layered hexagonal (held flat) ZnO with Zr on 4.17% of the cation sites and compensating vacancies on 4.17% of the cation sites, stress-free, one quasi-random Zn44Zr2O48 cell
functional: r2SCAN
remark: not checked against measurements
unit-cell edge length a: 3.432 angstrom
cell parameter c: 4.482 angstrom

splitting of CHNH* into CH* and NH* on the Ni$_{2}$Al$_{3}$(10$\bar{1}$1) surface with aluminum as the outermost layer
functional: r2SCAN+rVV10//rev-vdW-DF2
remark: not checked against measurements
surface reaction energy ΔE, each adsorbate in its own cell: -1.51 eV

Hf(NMe2)4 adsorbed on bare amorphous HfO2, molecular adsorbate, areal density 0.84 nm⁻²
functional: ωB97M-V//r2SCAN+rVV10
remark: not checked against measurements; one small patch, and a learned potential made the glass
adsorption energy E$_{ads}$ (negative = exothermic): -4.14 eV

reaction Rh(Cp)* → Rh(cyclo[CCHCHCHCH])* + H* on Al/Rh-terminated RhAl(110) precovered with 2.0 Al(CH3) per nm², A = 1.01 nm²
functional: optB88-vdW//rev-vdW-DF2
remark: this method puts whole depositions too far uphill; an adsorbed state may be short-lived
surface reaction energy ΔE, each adsorbate in its own cell: 0.66 eV

ALD surface step RuF5* + Zn* → RuF4* + ZnF* on Ru(0001) with 15.7 nm⁻² of preadsorbed Zn, lateral cell area: 1.02 nm²
functional: r2SCAN+rVV10//rev-vdW-DF2
remark: the same calculation in rev-vdW-DF2 missed its lab check on clean surfaces' barriers; an adsorbed state may be short-lived; it may split as it lands; the barrier may be too low, as DFT didn't follow the whole path; no saddle, as the path falls straight to the products; the top lies below the separated reactants or products
proposed-path barrier height with the reactants adsorbed far apart as the zero of energy: -0.16 eV

amorphous InGaZnO_x (In/Ga/Zn molar ratio 3/1/1), O atom (bonded to 3 In and 1 Zn; 2.59 Å from the defect) at interstitial H (charge +1; as a hydroxyl; nearest metals In at 2.4 Å, Zn at 2.6 Å, In at 2.6 Å, In at 2.9 Å and Ga at 3.0 Å)
functional: HSE06 on r2SCAN geometries
remark: such values missed their lab check; a learned potential made the glass
¹⁷O quadrupole coupling C_Q (eQV_zz/h): 2.37 MHz

1T-HfS$_{2}$, Fe interstitial, Δμ$_{i}$ = 0 for all elements, relative to the elemental phases
functional: r2SCAN+rVV10 with HSE06 band edges
remark: a lower state may be missing; not checked against measurements
defect formation energy E^f for a mid-gap Fermi level: -0.29 eV
energetically most favorable charge state, Fermi level halfway between VBM and CBM: 2 e

elementary step CHC(O)CCHO* + * → CHCC(CH)O* + O* on Ir(100)
functional: r2SCAN+rVV10//rev-vdW-DF2
remark: not checked against measurements
surface reaction energy ΔE, each adsorbate in its own cell: 0.24 eV

amorphous In-Ga-Zn oxide (In:Ga:Zn = 1:2:1), Ga atom (bonded to 5 O; 3.97 Å from the defect) at an O vacancy (charge 0; the missing O was bonded to 1 In and 2 Ga; nearest metals Ga at 1.5 Å, Ga at 1.6 Å, In at 2.3 Å, Zn at 2.9 Å and Zn at 2.9 Å)
functional: LAK on r2SCAN geometries
remark: such values missed their lab check; a learned potential made the glass
quadrupole interaction constant C_Q of the ⁷¹Ga nucleus: 10.5 MHz

SiHCl$_{3}$* dissociation to SiHCl$_{2}$* + Cl* on the (10$\bar{1}$2) face of Si-terminated TaSi$_{2}$ carrying 7.9 CH$_{3}$ per nm², A = 1.53 nm²
functional: harmonic transition-state theory on rev-vdW-DF2
remark: this method missed its lab check on clean surfaces' barriers; the surface itself rearranges; the layer has a lower arrangement that the search missed; the barrier may be too high, as the path starts above the reactants' lowest state; the layer rearranges into a higher form than its reference, and a lower one may exist; the barrier may be too low, as DFT didn't follow the whole path
200 °C forward rate constant, log10(k/s⁻¹): -6.4
300 °C forward rate constant, log10(k/s⁻¹): -3.0
400 °C forward rate constant, log10(k/s⁻¹): -0.6

product complex of the gas-phase protolysis TaCp(CO)4 + CH3OH → Ta(CH3O)(CO)4 + CpH, S = 0
functional: ωB97X-D3(BJ)
Ta–C distance (bond broken in the reaction): 2.85 angstrom
Ta–C Mayer BO (bond cleaved in the reaction): 0.37
H–O distance (bond broken in the reaction): 2.59 angstrom
H–O Mayer BO (bond cleaved in the reaction): 0.00
r_Ta–O (bond formed during the reaction): 1.94 angstrom
MBO of the Ta–O bond that forms in the reaction: 0.98

Ta(110) with 0.8×10¹⁴ F/cm² on its terrace, etch step *TaO + *F → TaOF(g) (the Ta is an adatom, and takes F from the terrace), cell area 1.23 nm²
functional: rev-vdW-DF2//r2SCAN+rVV10
remark: not checked against measurements; a higher saddle may lie on the way; its electronic state is in doubt
reaction barrier: 0.28 eV